Within r2SCAN+U, Mn5Cr3O16 (Cm) is found to have a mean Bader charge on manganese atoms of 2.01 e, a mean Bader charge on chromium atoms of 2.05 e and a mean Bader charge on oxygen atoms of -1.01 e.
K3MgIn3Cl8 (R-3m) was studied in r2SCAN+rVV10, where its d_NN(Mg–Cl) equals 2.55 Å, its d_NN(K–Cl) equals 3.05 Å and its d_NN(In–Cl) equals 3.15 Å.
Within r2SCAN+rVV10 shifted to the HSE06 gap, C14H16O8S (P21, monoclinic) is found to have a refractive index for 589 nm light polarised at an angle of 38° to the a-axis of 1.64, a RI at 589 nm (along b) of 1.70 and a RI at 589 nm (27° from the c axis) of 1.73.
Within r2SCAN+U, CrSi4O10 (P-1, triclinic) is found to have a V_zz(Cr) of -7.07 ×10²¹ V/m², a Cr quadrupolar asymmetry parameter η_Q of 0.14, a modulus of the chromium nuclear quadrupole coupling e²Qq/h of 25.7 MHz and a highest Cr NQR frequency of 12.9 MHz.